Computed values

According to PBEsol+U, chromium niobate (CrNbO4) (Cmmm) (ferromagnetic (110) planes stacked antiferromagnetically) has a largest spin moment on one atom of 2.944 μB.
At the DFT-PBEsol level, the calcium titanium tin oxide Ca2TiSnO6 (Pmm2) shows a mean electron mass of 1.77 m_e.
According to HSEsol, diamond (carbon) has a calculated smallest direct gap of 6.940 eV. In the lab, it shows a smallest direct gap of 7.2 eV (diamond, 298 K).
According to PBEsol+SOC, the lutetium osmium silicide LuOs2Si2 (I4/mmm) ((100) plane strained biaxially by +3%) has a calculated band gap of 0.00 eV.
At the DFT-PBE level, the magnesium cadmium zinc telluride MgCd4ZnTe6 (Cm) ((001) plane strained biaxially by +0.5%) shows a hole mass (harmonic mean over directions) of 0.191 m_e, an energy relative to the unstrained cell of 0.267 meV/atom and a mean in-plane stress, positive in tension of 0.247 GPa.
At the DFT-PBEsol level, the yttrium scandium aluminum nitride YSc2AlN4 (P1) (ordered P1 structure with 50% unlike-atom pairs) shows an energy of formation of -1.69 eV/atom.
At the PBE+D3(BJ) level, hafnium ditelluride (HfTe2) (P-3m1) shows a volume of 28.7 Å³/atom.
At the PET-MAD-S 1.6 (machine-learned potential) level, La4TeS3O4 (Cm) shows a volume of 20.4 Å³/atom.